Simulation summary

1. a-InGaZnO₄ (low density, 5.24 g/cc), O atom (bonded to 2 Ga and 1 Zn; 3.15 Å from the defect) at an O vacancy (charge 0; the missing O was bonded to 2 Ga and 1 Zn; nearest metals Ga at 1.5 Å, Ga at 1.6 Å, Zn at 1.9 Å, Zn at 3.1 Å and Ga at 3.7 Å): r2SCAN (remark: not checked against measurements; a learned potential made the glass; with the core hole its sign may differ) initial-state O 1s core-level shift (CLS) from the mean O binding energy in the defect-free film 0.03 eV, initial-state O 1s core-level binding energy shift relative to the same atom in the defect-free structure -0.17 eV